Calculations on an ordered monolayer of the thiol C8H18S (R-SH → RS* + ½ H2, R = octyl) on Co(0001) (clean surface) (3.81 molecules per nm², 1 per cell) with r2SCAN+rVV10 on rev-vdW-DF2 geometries (remark: not checked against measurements; uncertain by about 0.2 μB) yield a change in spin moment of the ferromagnetic slab upon adsorption of 0.1 μB per molecule.